| Formula | System | Theory | Remark | Adsorption energy (negative if bound) [eV] |
|---|---|---|---|---|
| BCl3 adsorbed on amorphous SiO2 with 4.1 F per nm² | coverage 0.69 per nm², intact | RPBE-D3//r2SCAN+rVV10 | not checked against measurements; one small patch, and a learned potential made the glass; the surface is metastable, as it has a lower form; at best metastable, as a reacted form is lower in r2SCAN+rVV10 | -0.39 |